Q: What does SOGGA give for tetragonal Ni5CuGa4 (P4/mmm) (-1.6% biaxial strain in the (001) plane) (remark: doubtful)?
A: The strain-induced change in total energy is 1.353 meV/atom.

Q: What does DFT (PBEsol) give for cubic CeIr3B (Pm-3m)?
A: The lattice parameter a is 4.221 Å, the crystallographic density D_x is 16.06 g cm⁻³, the mean NN distance is 2.286 Å, the shortest B–neighbor distance in the first coordination shell is 2.111 Å and the distance from boron to the furthest atom in its first coordination sphere is 2.111 Å.